Calculated properties

In experiments on Bi2Te3 (R-3m), the electron affinity is 5.2 eV. According to r2SCAN+rVV10, a two-dimensional (2D) nanosheet of rhombohedral bismuth(III) telluride [R-3m, no. 166] (2-layer slab) has a conduction band minimum below the vacuum level of 4.41 eV.
According to SevenNet-l3i5 (machine-learned potential), a neutral germanium self-interstitial in ordered Sn0.5Ge0.5O2 [C2/m, no. 12] (36-atom cell, μi = μi(pure element)) has a formation energy of -0.46 eV.
At the HISS level, a Ni6SiS2(100) slab [I4mm, no. 107] (3.5-Å-thick slab) shows a WF of 5.00 eV.
According to DFT (PBEsol), rubidium tin trichloride [Amm2, no. 38] has an electron band mass of 0.45 mₑ.
According to DFT (PBEsol), W2CoPt [I4/mmm, no. 139] has a cell volume per atom of 14.0 Å³ per atom.
At the DFT (r2SCAN) level, a cadmium atom occupying an indium lattice site (site 1 of 5) in In7GaAs7Sb [Cm, no. 8] (substituted fraction x = 1/14) shows a lattice constant a of 12.27 Å, a b lattice parameter of 8.565 Å, a unit-cell edge length c of 8.658 Å, a mean distance between the dopant and its 4 nearest neighbours of 2.674 Å and a relative variation of the volume per atom of -0.238 %.
At the GAM level, a Mg6SSe5(010) slab [C2/m, no. 12] (17.2-Å-thick slab) shows a conduction band minimum below the vacuum level of 3.82 eV.
According to PET-OMAD-S (machine-learned potential), Zn2Sn2PSb3 [C2, no. 5] has a cell volume per atom of 28.5 Å³ per atom.
According to HSE06+BSE, the (100) surface of BaS3 [Aea2] (3.4 Å film) has a ground-state direct-exciton binding energy of 1.584 eV and an optical gap (lowest bright exciton) of 1.614 eV.
According to MACE-MPA-0 (machine-learned potential), the (110) surface of Ru2PtNiAl4 [P4mm] (8.5 Å film) has an E_surf of 1.76 J/m^2.
At the MEAM (force field) level, Mn3Fe2Co2 [R3m, no. 160] shows a lowest zone-center optical phonon frequency (negative if imaginary) of 45.84 cm-1.
At the SevenNet-l3i5 (machine-learned potential) level, the (11-20) surface of KIrS2 [R3m] (16.6 Å film) shows an E_surf of 0.60 J/m^2.
According to DFT (r2SCAN), TaMoSiC3 [Cm] has a bulk modulus B of 223 GPa.
According to r2SCAN+D4, a neutral As vacancy (site 4 of 6) in Ga7PAs6 [Cm] (28-atom cell) has a calculated HOMO-LUMO gap of 0.000 eV.
At the DFT (r2SCAN) level, a cadmium atom occupying an iridium lattice site in pyrite-type iridium dioxide (12.5% Cd-doped) shows a lattice constant a of 4.933 Å, a mean distance between the dopant and its 6 nearest neighbours of 2.205 Å and a relative variation of the volume per atom of 3.210 %.
According to HSEsol, α-Ta5Si3 [I4/mcm] has a density of states N(E) averaged over approximately EF ± 0.4 eV of 0.300 states/eV per atom.